DFT results

Within SCAN, ordered Hf0.5Ti0.5Se2 in P21/m, no. 11 (remark: doubtful: it includes the strain energy of another functional's geometry) is found to have a formation energy per atom of -1.23 eV per atom.

Within rev-vdW-DF2, ordered WSe1.25Te0.75 in P3m1, no. 156 is found to have a formation energy per atom of -0.12 eV per atom.

SnTiTl4F12 in P-3m1, no. 164 was studied in DFT-PBE (remark: doubtful: it includes the strain energy of another functional's geometry), where its formation energy per atom equals -2.50 eV per atom.

EuZrC4 in C2/m was studied in DFT-r2SCAN (remark: doubtful: it includes the strain energy of another functional's geometry), where its formation energy per atom equals -0.25 eV per atom.

Re2Nb in P-3m1, no. 164 was studied in MACE-MPA-0 (machine-learned potential), where its formation energy per atom equals 0.14 eV per atom.

Within DFT-r2SCAN, TiNbTa2Si4 in Pmm2, no. 25 is found to have a formation energy per atom of -0.33 eV per atom.

ScBP2 in P3m1, no. 156 was studied in DFT (LDA) (remark: doubtful: it includes the strain energy of another functional's geometry), where its formation energy per atom equals -0.49 eV per atom.

VMo3S8 in Imm2, no. 44 was studied in r2SCAN+D3(BJ), where its formation energy per atom equals -1.06 eV per atom.

ordered NbAs0.5P0.5 in Imm2, no. 44 was studied in SevenNet-0 (machine-learned potential), where its formation energy per atom equals -0.77 eV per atom.

CaZrO2S in P4/mmm was studied in DFT-r2SCAN (remark: doubtful: it includes the strain energy of another functional's geometry), where its formation energy per atom equals -2.90 eV per atom.

ordered Hg0.5Cd0.5Se0.5Te0.5 in R3m, no. 160 was studied in PET-MAD-S 1.6+D3(BJ) (machine-learned potential), where its formation energy per atom equals -0.43 eV per atom.

GeY2S4 in I-4m2, no. 119 was studied in DFT (LDA), where its formation energy per atom equals -1.64 eV per atom.